| compound | case | theory | remark | density of states within about 0.2 eV of the Fermi energy [states/eV per atom] |
|---|---|---|---|---|
| Fe1 Se1 | nanosheet, +3% biaxial strain in its plane | DFT (PBEsol) | doubtful | 0.622 |